Cr-Fe-Ni compound CrFeNi₂ (I-4m2) | r2SCAN with spin–orbit coupling | orbital moments (spins along c, Cr) 0.003 μB | orbital moments (spins along c, Fe) 0.047 μB | orbital moments (spins along a, Cr) -0.002 μB | orbital moments (spins along a, Fe) 0.052 μB
C₆H₈MnO₄S₂ (P2₁2₁2) | r2SCAN with spin–orbit coupling | orbital moments (spins along a, Mn) 0.002 μB | orbital moments (spins along c, Mn) 0.002 μB
Co-Ag-Al compound CoAgAl₂ (P4/mmm) | r2SCAN with spin–orbit coupling | orbital moments (spins along a, Co) 0.023 μB
RbCuMnS₂ (rubidium copper manganese sulfide) (I-4m2) | r2SCAN with spin–orbit coupling | orbital moments (spins along c, Mn) 0.005 μB | orbital moments (spins along [110], Mn) 0.007 μB
Sr-Mn-Bi compound SrMnBi₂ (I4/mmm) | r2SCAN with spin–orbit coupling | orbital moments (spins along [110], Mn) 0.067 μB
Fe5Co (P-1) | r2SCAN with spin–orbit coupling | orbital moments (spins along [1 0.20 −0.36], Co) 0.074 μB | orbital moments (spins along [1 −0.28 0.44], Co) 0.073 μB
CrSnF₄ (chromium tin fluoride) (C2/c) | r2SCAN with spin–orbit coupling | orbital moments (spins along [1 0 −0.17], Cr) -0.012 μB
C10H8ClMnN3O2 (P-1) | r2SCAN with spin–orbit coupling | orbital moments (spins along [−0.41 1 0.37], Mn) 0.002 μB | orbital moments (spins along [0.52 −0.19 1], Mn) 0.002 μB
Sc-Hf-Fe-Rh compound ScHfFeRh (P4mm) | r2SCAN with spin–orbit coupling | orbital moments (spins along a, Fe) 0.011 μB | orbital moments (spins along a, Rh) 0.010 μB | orbital moments (spins along b, Fe) 0.007 μB | orbital moments (spins along b, Rh) 0.012 μB
Co-Ru-Ir compound CoRu₄Ir₄ (I4/mmm) | r2SCAN with spin–orbit coupling | orbital moments (spins along c, Ir) 0.013 μB | orbital moments (spins along a, Co) 0.055 μB | orbital moments (spins along a, Ir) 0.015 μB
MgRu2O6 (P42/mnm) | r2SCAN with spin–orbit coupling | orbital moments (spins along c, Ru) -0.013 μB | orbital moments (spins along a, Ru) -0.011 μB
alpha-sodium manganese(III) oxide | r2SCAN with spin–orbit coupling | orbital moments (spins along [1 −0.15 −0.91], Mn) -0.018 μB | orbital moments (spins along [−0.91 1 −0.95], Mn) -0.001 μB
MnP₂S₆ (R3) | r2SCAN with spin–orbit coupling | orbital moments (spins along c, Mn) 0.003 μB | orbital moments (spins along a, Mn) 0.004 μB
Hf2Cr3Ir (P63/mmc) | r2SCAN with spin–orbit coupling | orbital moments (spins along c, Hf) -0.026 μB | orbital moments (spins along [210], Ir) -0.015 μB
NaGdTiO₄ (sodium gadolinium titanium oxide) (P4/nmm) | r2SCAN with spin–orbit coupling | orbital moments (spins along c, Gd) 0.013 μB | orbital moments (spins along a, Gd) 0.015 μB
CaMg₂VF₈ (calcium magnesium vanadium fluoride) (Cmmm) | r2SCAN with spin–orbit coupling | orbital moments (spins along c, V) -0.027 μB
Ni-Pd-Al compound Ni₂Pd₈Al (C2/m) | r2SCAN with spin–orbit coupling | orbital moments (spins along [0.11 0 1], Ni) 0.083 μB
MnPtF₆ (manganese platinum fluoride) (R-3) | r2SCAN with spin–orbit coupling | orbital moments (spins along [−0.13 0.26 1], Mn) -0.004 μB | orbital moments (spins along [−0.13 1 −0.05], Mn) -0.003 μB
Ni-Pd-Pt compound NiPd₆Pt₂ (C2/m) | r2SCAN with spin–orbit coupling | orbital moments (spins along [−0.95 0 1], Ni) 0.073 μB | orbital moments (spins along [−0.95 0 1], Pt) 0.114 μB | orbital moments (spins along b, Ni) 0.085 μB | orbital moments (spins along b, Pt) 0.102 μB
C₁₂H₁₂Br₆N₆Re (P-1) | r2SCAN with spin–orbit coupling | orbital moments (spins along [1 −0.41 −0.11], Re) -0.054 μB | orbital moments (spins along [0.48 1 −0.86], Re) -0.064 μB
Ca₂MgIrO₆ (calcium magnesium iridium oxide) (C2/m) | r2SCAN with spin–orbit coupling | orbital moments (spins along [0.01 1 0.57], Ir) -0.030 μB | orbital moments (spins along [0.54 −0.28 1], Ir) -0.023 μB
LaMnTeO₆ (C2/c) | r2SCAN with spin–orbit coupling | orbital moments (spins along [1 0 −0.42], Mn) -0.023 μB | orbital moments (spins along [1 0 0.63], Mn) -0.003 μB
Cr-Ni-Ir compound Cr₂NiIr₂ (C2/m) | r2SCAN with spin–orbit coupling | orbital moments (spins along [0.62 0 1], Cr) 0.042 μB | orbital moments (spins along [0.62 0 1], Ir) 0.038 μB | orbital moments (spins along [1 0 −0.61], Cr) 0.046 μB | orbital moments (spins along [1 0 −0.61], Ir) -0.012 μB
Fe-Pd-Au compound FePd₈Au₂ (C2/m) | r2SCAN with spin–orbit coupling | orbital moments (spins along b, Fe) 0.067 μB | orbital moments (spins along [401], Fe) 0.062 μB | orbital moments (spins along [401], Au) 0.016 μB